Simulation summary

## ZnSe (zinc selenide), Br hopping between interstitial positions, charge state +1
RPA+ on HSE06's orbitals results
remark: this method missed its lab check
Em (3D): 0.68 eV

## GaP (gallium phosphide), Na hopping between interstitial positions, charge state +1
RPA+ on HSE06's orbitals results
Em (3D): 1.13 eV

## PbSnTe2 [P4/mmm], Sn migration by the vacancy mechanism, charge: 2, path: the easiest
HSE06 on a learned potential's paths results
barrier height for migration: 1.35 eV

## hexagonal La2O3, H hopping between interstitial positions, charge state -1
r2SCAN results
remark: this method missed its lab check
(0 0 1) in-plane migration barrier: 1.24 eV

## zinc-blende BAs, Cu hopping between interstitial positions, charge state +1
HSE06 results
remark: this method missed its lab check
Em (3D): 1.19 eV

## Ge, Co hopping between interstitial positions, charge state +1, unpaired electrons: 2
r2SCAN results
remark: The search reached its limit of time before it had tried every likely hop, so a lower path is likelier than usual
Em (3D): 0.35 eV

## zinc-blende ZnS, La hopping between interstitial positions, charge state +3
HSE06 results
Em (3D): 0.91 eV

## bulk 2H-WSe2, Li hopping between interstitial positions, charge state +1
RPA+ on r²SCAN's orbitals results
remark: this method missed its lab check
(0 0 1) in-plane migration barrier: 0.54 eV